Compound & Space group & Case & Method & net atomic charge of Ir from Bader analysis, defect charge state +3 [e] & net atomic charge of Ir from Bader analysis, defect charge state +2 [e] & net atomic charge of Ir from Bader analysis, defect charge state +1 [e] & net atomic charge of Ir from Bader analysis, defect charge state 0 [e] & net atomic charge of Ir from Bader analysis, defect charge state -1 [e] \\
\hline
ZnInGaO$_4$ & R3m, no. 160 & iridium atom occupying a gallium lattice site & r2SCAN & 2.08 & 1.92 & 1.69 & 1.36 & 0.95 \\